Computed values

At the rev-vdW-DF2 level, Nb3 S12 V1 (P1) shows an atomic volume of 18.6 Å³ per atom.
According to DFT-r2SCAN, Au2 Ge2 La1 (Fmmm) has an atomic volume of 21.0 Å³ per atom.
At the PET-OMat-S (machine-learned potential) level, Fe8 Hf3 In2 Zr3 (Cm) shows an atomic volume of 15.4 Å³ per atom.
According to DFT-r2SCAN, Cd1 Cu2 Ge1 Se2 Te2 (P1) has an atomic volume of 25.8 Å³ per atom.
At the MACE-MPA-0 (machine-learned potential) level, Ga2 In1 Ni2 (P-3m1) shows an atomic volume of 15.8 Å³ per atom.
At the EAM (force field) level, Au1 Ta8 (I4/mmm) shows an atomic volume of 18.2 Å³ per atom.
At the DFT-HSE06 level, Au1 Cu1 Rb2 Te2 (C2/m) shows an atomic volume of 40.7 Å³ per atom.
At the DFT-PBEsol level, Ga5 P4 Sb1 (Cm) shows an atomic volume of 21.6 Å³ per atom.